Calculated properties

When the reaction NiH(tmeda)Cl* + H* → Ni(tmeda)Cl* + H2* on Al-terminated NiAl(100) (tmeda: tetramethylethylenediamine) is calculated with RPBE//rev-vdW-DF2 (remark: this method puts whole depositions too far uphill), the reaction energy (each species adsorbed separately) is 0.90 eV.

We ran RPBE on Ni replacing Cu at the coincident-site interface formed by Al-terminated θ-CuAl$_2$(001) and Ta-terminated WC-type TaN(0001) (one solute atom per 1.08 nm², with TaN strained 0.1% and -3.7% to fit a 3:15 surface-cell match at 15° rotation) (remark: the same calculation in r2SCAN missed its lab check; an idealized interface, with no sites tried inside the TaN; the conductor would break within itself first; the fracture surfaces are metastable) and found that its Rice-Wang change in the work of separation per solute atom (negative if embrittling) (solute on the CuAl2 fracture surface) is 0.15 eV.

We ran harmonic transition-state theory on RPBE//rev-vdW-DF2 on O$_2$(ad) → 2 O(ad) on the MeCp-precovered Rh(211) surface, 1.7 MeCp per nm² (1.78 nm² of surface per periodic cell) (remark: the layer rearranges into a lower form than its reference; it may split as it lands; the layer has a lower arrangement that the search missed; counts from the reactant's rearranged layer; the top may be too high, as its layer is in a higher form than the reactant's) and found that its log10 of the forward rate constant in s⁻¹ (200 °C) is 10.4, its log10 of the forward rate constant in s⁻¹ (300 °C) is 10.9 and its log10 of the forward rate constant in s⁻¹ (400 °C) is 11.2.

We ran hybrid DFT (HSE06) on the Ge$_{\mathrm{Si}}$–Zr$_{\mathrm{Si}}$ center in low quartz (silicon dioxide) (charge -1, spin 1/2, about C1 symmetry, nucleus: O with 1 Si at 1.59 Å and 1 Ge at 1.83 Å, 1.83 Å from the atom with the most spin) (remark: a lower, rearranged state exists) and found that its net p spin on the atom (in its PAW sphere) is 0.098 electrons.

We ran ωB97M-V/C-PCM//B3LYP-D4 on cleavage of Si-C in SiF$_3$-CH$_2$F(aq) under acid hydrolysis by H$_3$O⁺, cluster model of an as-deposited or plasma-exposed low-k dielectric film (extra explicit waters: 3, etchant: 1 M, mechanism: associative) (remark: this method missed its lab check; probably too high, as the hydronium must stay beside the bond) and found that its Gibbs energy barrier at 25 °C (largest rise from the reactants or any minimum reached first) is 187.0 kJ/mol and its log10 of the Eyring rate per bond in s⁻¹ (25 °C, 1 mol/L of etchant) is -20.0.

When the P$_{\mathrm{Al}}$ defect in wurtzite aluminum nitride (P6$_3$mc, no. 186) (relaxed off-site P configuration, -2 charge state) is calculated with r²SCAN + T-matrix (remark: not checked against measurements; the defect's scattering is probably a little low; a charged defect's resonance can depend on the cell's size), the lowest resonant phonon-scattering frequency (sharp or broad, from the scattering phase shifts) is 3.1 THz.

We ran DFT (PBEsol) on the band of the antisymmetric Al-O stretch of OH bonded to two Al (one mode per cell) at the reacting site after the step O-H* + O-HfCl3* → (O)2HfCl2* + HCl (earlier: HfCl4 binds at O-H and loses Cl as HCl) on hydroxylated alpha-Al$_2$O$_3$ (0001) carrying 15.3 × 10¹⁴ bridging OH/cm² (cell covering 1.4 square nanometres) (remark: such values missed their lab check in r2SCAN+rVV10; the product may have lower forms; less sure, as it couples to atoms that were held) and found that its harmonic wavenumber is 600 cm-1.

We ran r²SCAN+rVV10//rev-vdW-DF2 on AlH(CH$_3$)$_2$* dissociation to AlH(CH$_3$)* and CH$_3$* on the Al-terminated RuAl(100) surface at a precoverage of 13.0 F nm⁻² (1.07 nm² of surface per periodic cell) (remark: the same calculation in rev-vdW-DF2 missed its lab check on clean surfaces' barriers; the barrier may be too high, as the path starts above the reactants' lowest state; the saddle has no imaginary mode on a rigid slab; the surface itself rearranges; the layer rearranges into a higher form than its reference, and a lower one may exist; the saddle is mainly another motion than the bond's breaking; it binds differently on the clean surface) and found that its energy of the transition state less that on the clean surface, both relative to the gas is 0.58 eV.

When the Sn$_{\mathrm{Y}}$ defect in cubic yttrium(III) oxide (6-fold O-coordinated Y site, mean distance 2.28 Å, total magnetic moment 0 μB for q = +1 and 1 μB for q = 0) is calculated with DD-r²SCAN (remark: one charge is never the lowest (negative U)), the transition level above valence band (+1/0) is 5.38 eV and the transition level below conduction band (+1/0) is 1.44 eV.

When acetylacetone (enol) adsorbed on hydroxylated monoclinic ZrO2(001), with 7.5 bridging OH per nm² (coverage 0.93 per nm², reacted: split into C5H7O2 (on Zr) and H (on O), 1 O-H bond opened) is calculated with r²SCAN+rVV10 (remark: not checked against measurements; other products may be lower), the reactive adsorption energy from the gas (negative if exothermic) is -1.31 eV.

When the gas-phase ligand-exchange reaction HfH$_3$F + AlH$_3$ → HfH$_4$ + AlH$_2$F is calculated with r²SCAN-D4//ωB97X-D3(BJ) (remark: not checked against measurements), the reaction enthalpy at 298 K is 69.8 kJ/mol.

We ran hybrid DFT (HSE06) on interstitial oxygen close to the interface of m-ZrO$_2$(001) with amorphous SiO$_2$ (2.4 Å into the monoclinic ZrO2 from interface 1, bonded to 1 O at charge +2, bonded to 1 Si + 1 Zr at charge -2) (remark: one site in one model; the defect moves or rebonds away from this site; this method missed its lab check) and found that its isotropic O-17 hyperfine coupling of the atom with the most spin (charge state +1) is -42.3 MHz.

We ran HISS on Ge_db + F (site back-bonded to three Ge) near the interface of a SiO$_2$ film on a Ge(001) substrate (located in Ge, interface 2 at a distance of 1.0 Å) (remark: one site in one model; the site was built around H, so may be tight; a lower structure may be missing; not checked against measurements) and found that its passivation reaction energy (negative if exothermic) exchanging atoms with F2 molecules (Fermi level at mid-gap of Ge) is -3.56 eV and its passivation reaction energy (negative if exothermic) from HF, releasing 1/2 H2 (Fermi level at mid-gap of Ge) is -0.52 eV.

When an O atom (neighbours Ga at 1.85 Å (which has 4 O), Ga at 1.88 Å (4 O), In at 2.20 Å (5 O)) in non-crystalline In–Ga–Zn oxide with [In]:[Ga]:[Zn] = 3:2:1 (quenched structure 6, no defects, broadening of 1 eV, energy axis shifted so the ZnO peak matches experiment) is calculated with r²SCAN with half a core hole (remark: not checked against measurements; a learned potential made the glass), the peak cross-section of the O K-edge absorption (1st of 2 peaks) is 1.23 Mb and the peak cross-section of the O K-edge absorption (2nd of 2 peaks) is 0.49 Mb.

When an O atom (bonded to 1 In and 3 Zn; 3.67 Å from the defect) at an O vacancy (charge +2; the missing O was bonded to 1 In and 3 Zn; nearest metals Zn at 2.3 Å, In at 2.3 Å, Zn at 2.6 Å, Zn at 2.7 Å and Zn at 2.7 Å) in amorphous In-Zn-O with In:Zn = 1:3 is calculated with DFT (r2SCAN) (remark: not checked against measurements; a learned potential made the glass; without the cell's charged background, about 0.2 eV higher per unit of positive charge; with the core hole its sign may differ), the initial-state O 1s binding-energy shift (relative to its element's mean in the defect-free film) is -0.07 eV and the initial-state O 1s binding-energy shift (relative to the same atom without the defect) is 0.01 eV.

We ran harmonic transition-state theory on optB88-vdW//rev-vdW-DF2 on the reaction SiO* → O* + Si* on Si-terminated Mo3Si(110) precovered with 17.7 Si per nm² (1.35 nm² cell) (remark: the same calculation in rev-vdW-DF2 missed its lab check on clean surfaces' barriers; the barrier may be too high, as the path starts above the reactants' lowest state; the search may have missed a lower arrangement of the layer) and found that its log10 of the reaction probability per collision from the gas (300 °C) is 0.0.

We ran DLPNO-CCSD(T)/CBS//B3LYP-D4 plus ωB97M-V/SMD solvation on aqueous F⁻-induced Si–Si bond cleavage in SiH$_3$–SiH$_3$, a cluster model for silicon (extra explicit waters: 4, etchant: 1 M, mechanism: associative) (remark: this method missed its lab check) and found that its Gibbs energy of the reactant complex relative to the separated reactants (25 °C) is 29.7 kJ/mol, its Gibbs energy of the first transition state relative to the separated reactants (Si-F forms, 25 °C) is 71.3 kJ/mol, its Gibbs energy of the first intermediate relative to the separated reactants (adduct, 25 °C) is 59.2 kJ/mol, its Gibbs energy of the second intermediate relative to the separated reactants (with the bond broken and a new group on the center, 25 °C) is 85.4 kJ/mol, its Gibbs energy of the third intermediate relative to the separated reactants (with the bond broken and a new group on the center, 25 °C) is 86.9 kJ/mol and its Gibbs energy of the fourth transition state relative to the separated reactants (H transfer, 25 °C) is 88.7 kJ/mol.

We ran DFT (r2SCAN) on the recoil ejection of H from the surface of HF-modified H:Si(100)-(2×1) (3.4 added HF/nm², originally one H per dimer atom) (outward normal impulse on the hydrogen atom, bound to 1 surface silicon atom and recessed 1.92 Å from the highest atom, 1.18 nm² simulation cell at 0 K) (remark: this method missed its lab check on differences between elements' cohesive energies) and found that its frozen-atom removal energy (to take neutral H far away with every atom frozen) is 3.50 eV.

We ran r²SCAN on r²SCAN+rVV10 geometries on a surface O atom (bonded to 2 Hf, and to Mo of the adsorbate; 0.1 Å below the adsorbate-free surface's top heavy atom) beside intact adsorbed MoF6 on amino-functionalized (001) facet of monoclinic-phase HfO$_2$, carrying 3.8 NH$_2$ bridges and 3.8 OH bridges per nm² (surface coverage 0.95 nm⁻²) (remark: the surface is metastable, as it has a lower form; at best metastable, as a reacted form is lower) and found that its Bader charge of O (ground state) is -1.12 e.

We ran DFT (r2SCAN) on an O atom (bonded to 2 In and 2 Ga; 3.36 Å from the defect) at an O vacancy holding one H (charge +1; as H on metal; the missing O was bonded to 1 In and 2 Ga; nearest metals Ga at 1.7 Å, In at 2.1 Å, Ga at 2.3 Å, Ga at 3.2 Å and Ga at 3.4 Å) in amorphous In-Ga oxide (In:Ga = 1:5) (remark: not checked against measurements; a learned potential made the glass; without the cell's charged background, about 0.2 eV higher per unit of positive charge; with the core hole its sign may differ) and found that its initial-state O 1s binding-energy shift (relative to its element's mean in the defect-free film) is 0.55 eV and its initial-state O 1s binding-energy shift (relative to the same atom without the defect) is -0.01 eV.

When the gas-phase ion-pair formation e⁻ + WOCl4(py) → WOCl4⁻ + pyridine⁺ + e⁻ (py: pyridine) is calculated with ωB97M-V//ωB97X-D3(BJ) (remark: not checked against measurements), the thermochemical threshold energy at 0 K is 6.32 eV.

When the reaction SiH4* → SiH3* + H* on Si-terminated TaSi2(10-12) precovered with 7.9 Br per nm² (1.53 nm² cell) is calculated with optB88-vdW//rev-vdW-DF2 (remark: the same calculation in rev-vdW-DF2 missed its lab check on clean surfaces' barriers; the surface itself rearranges; an adsorbed state may be short-lived; the layer has a lower arrangement that the search missed; the layer rearranges into a higher form than its reference, and a lower one may exist; may include a further rebuilding of the surface; getting through the layer probably has a higher barrier), the reverse activation barrier from the separately adsorbed products is 0.88 eV.

We ran r²SCAN molecular dynamics on a lattice W atom given an initial recoil energy in tungsten diselenide (2H, 6-fold Se-coordinated, 150 atoms at 0 K, r2SCAN+rVV10 cell, knock-on direction ~3° off [10$\bar{1}$0], 65° off a bond direction, 1.5 Å miss distance to the W atom 2.9 Å downstream, E$_{PKA}$ = 29.7 eV, one trajectory) and found that its kinetic energy of the struck atom (at 1057.03 fs) is 0.13 eV.

When V solute in tetragonal Al$_3$Ru$_2$ (I4/mmm, no. 139) (chemical-potential range limited by precipitation of the pure elements or by vacancies forming spontaneously, without other compounds as competing phases) is calculated with DFT (r2SCAN) (remark: this method missed its lab check), the equilibrium activation energy of diffusion by Al vacancies, from its most stable site (Ru-rich) is 3.04 eV and the equilibrium activation energy of diffusion by Al vacancies, from its most stable site (Al-rich) is 5.20 eV.

We ran DFT (r2SCAN) on Br diffusing interstitially in cubic tantalum monocarbide (Fm$\bar{3}$m, no. 225) (at the rate-limiting saddle point for three-dimensional migration, Br adjacent to 4 C and 4 Ta, while at equilibrium Br replaces one C and pushes it off its site) and found that its vibrational energy ħω of Br in the fixed host (lower of two modes across the path) is 42 meV and its vibrational energy ħω of Br in the fixed host (higher of two modes across the path) is 42 meV.

We ran optB88-vdW//rev-vdW-DF2 on the reaction SiF2* → SiF* + F* on Ir(100) (remark: not checked against measurements) and found that its reaction energy (each species adsorbed separately) is 0.40 eV.

We ran hybrid DFT (HSE06) on the nitrogen vacancy with an added hydrogen atom near the interface of Si$_3$N$_4$ deposited on the polar faces of GaN (in the GaN, 1.4 Å away from interface 1 with Si$_3$N$_4$, gallium face (0001)) (remark: one site in one model; the defect moves or rebonds away from this site; the passivant doesn't stay bonded at the defect; its depth differs with its charge; not checked against measurements) and found that its binding energy (positive if bound) relative to a free H atom (charge -1 before and after) is 2.12 eV and its binding energy (positive if bound) relative to a free H atom (Fermi level at the CBM of GaN) is 2.25 eV.

When the etch step (*Ge)2(*GeH)Ge(OCH3) + HCl(g) → (*Ge)2GeCl(OCH3) + *GeH2 (HCl breaking the Ge-Ge dimer bond) on H/Ge(100)-(2×1) with H-Ge-Ge-H dimers (computational cell spanning 1.28 nm² in the surface plane) is calculated with transition-state theory on HSE06-D3(BJ)//r²SCAN+rVV10 with a ωB97M-V cluster correction (remark: r2SCAN+rVV10 missed its lab check on barriers; a proton is already shared or passed in the adsorbed state), the log10 of the rate constant of crossing the barrier in s⁻¹ (from the adsorbed state, 25 °C) is -15.2, the log10 of the rate constant of crossing the barrier in s⁻¹ (from the adsorbed state, 250 °C) is -2.9 and the log10 of the rate constant of crossing the barrier in s⁻¹ (from the adsorbed state, 600 °C) is 3.7.

We ran RPBE on rescaled r²SCAN geometries on a free-standing 0.38 nm thick (101) film of W2N (I41/amd) (6 atomic layers, both faces W-terminated and cut 0.94 Å above the next N/W layer, 300 K, current along [010]) (remark: not checked against measurements) and found that its ballistic conductance per width is 3.47 G₀/nm, its ballistic conductance per cross-sectional area is 0.708 ×10¹⁵ S/m², its ratio to the bulk's ballistic conductance per area is 0.802 and its ratio to the bulk's conductivity (at the same constant relaxation time) is 0.369.

When the reactant complex of the gas-phase reaction CoCp(CO)2 + Si(OCH3)(OSiH3)3 → Co(CH3O)(CO)2 + Si(OSiH3)3(cyclo[CHCHCHCHCH]) (singlet; second reactant: a molecular model of a methoxy group; surface modeled: silica) is calculated with ωB97X-D3(BJ), the entropy at 298 K and 1 bar relative to the separated reactants is -209.7 J/(mol K) and the total Hirshfeld charge on the first reactant's atoms is 0.03 e.

We ran PBEsol ΔSCF on r²SCAN geometries on the Ta$_{\mathrm{In}}$ defect in ZB indium(III) phosphide (charge +2, atom: In with 4 P at 2.54 to 2.66 Å, 4.2 Å from the defect) (remark: such values missed their lab check, which had only other elements; one k-point can split like atoms by about 0.3 eV) and found that its core-level In 3d binding-energy shift (relative to the perfect crystal) is 0.49 eV.

We ran r²SCAN on r²SCAN+rVV10 geometries on a surface Ti atom (bonded to 6 Si, and to C of the adsorbate; 0.1 Å below the adsorbate-free surface's top heavy atom; one of 2 alike) beside reacted CF (split into C (on Si and Ti) and F (on Ti)) on bare C54-TiSi2(001) (coverage 0.64 per nm²) (remark: the thin slab distorts; the surface is metastable, as it has a lower form; other products may be lower) and found that its Bader charge of Ti (ground state) is 1.30 e and its Bader charge of Ti (with the core hole, counting its charge) is 0.91 e.